Computed values

1. Zn<sub>2</sub>TaN<sub>3</sub> in Cmc2<sub>1</sub>, holes in the valence band: r2SCAN + SOC highest power factor over relaxation time (300 K) 10 ×10¹⁰ W/(m K² s), highest power factor over relaxation time (600 K) 22 ×10¹⁰ W/(m K² s), highest power factor over relaxation time (900 K) 32 ×10¹⁰ W/(m K² s)
2. CaMgGeO4 in Pnma: r²SCAN rms displacement at 298 K (Ge, a) 0.073 Å, rms displacement at 298 K (Ge, b) 0.070 Å, rms displacement at 298 K (Ge, c) 0.058 Å, rms displacement at 298 K (O, a) 0.086 Å, rms displacement at 298 K (O, b) 0.082 Å, rms displacement at 298 K (O, c) 0.076 Å
3. benitoite-type BaSi<sub>4</sub>O<sub>9</sub>, holes in the valence band: HSE06 + SOC Seebeck coefficient at 600 K (doping 1e+18 per cm³) 759 μV/K, Seebeck coefficient at 600 K (doping 1e+19 per cm³) 560 μV/K, Seebeck coefficient at 600 K (doping 1e+20 per cm³) 363 μV/K, Seebeck coefficient at 600 K (doping 1e+21 per cm³) 172 μV/K
4. Ni<sub>4</sub>SnAs<sub>3</sub> in Imm2, Sn 3d XPS peak, reference: white tin, in space group 141: r²SCAN binding energy from the Fermi level 485.05 eV, binding energy shift 0.15 eV, initial state part of the shift 0.01 eV, screening part of the shift 0.14 eV
5. α-ditantalum carbide: r²SCAN highest phonon energy 85 meV
6. Ta<sub>2</sub>Co<sub>2</sub>GaSb in I-42d: r²SCAN mean on site force constant (Ta) 246 N/m, mean on site force constant (Co) 234 N/m, mean on site force constant (Ga) 154 N/m, mean on site force constant (Sb) 256 N/m
7. manganese(II) metasilicate in Pbcn, at 600 K: r2SCAN+U median speed (heat carriers along the best direction) 2.3 km/s, median lifetime (heat carriers along the best direction) 0.30 ps
8. SrS2O7 in P-1, holes: HSE06 + SOC (remark: The holes are so heavy that they may hop rather than move in bands, which the calculation assumes) Seebeck coefficient at 900 K (doping 1e+18 per cm³) 851 μV/K, Seebeck coefficient at 900 K (doping 1e+19 per cm³) 652 μV/K, Seebeck coefficient at 900 K (doping 1e+20 per cm³) 454 μV/K, Seebeck coefficient at 900 K (doping 1e+21 per cm³) 254 μV/K
9. Cr<sub>4</sub>GeSe<sub>8</sub> in F-43m: r²SCAN highest mode slope 5.1 cm-1/GPa, highest mode Gruneisen parameter 0.94, least Gruneisen parameter of modes from 50 cm-1 0.0, bulk modulus 54 GPa
10. YRhSi in Pnma: r²SCAN phonon-limited resistivity at 300 K 52 μΩ cm
11. Cu<sub>3</sub>O<sub>2</sub>(AsO<sub>4</sub>) in Cmc2<sub>1</sub>: HSE06 electronic permittivity 4.35, refractive index 2.09, birefringence 0.466, reflectance below the gap 0.124, electronic polarisability 15.3 Å³ per formula unit
12. BaCaTe4 in P4/nbm, holes: HSE06 + SOC Seebeck coefficient at 300 K (doping 1e+18 per cm³) 398 μV/K, Seebeck coefficient at 300 K (doping 1e+19 per cm³) 208 μV/K, Seebeck coefficient at 300 K (doping 1e+20 per cm³) 70 μV/K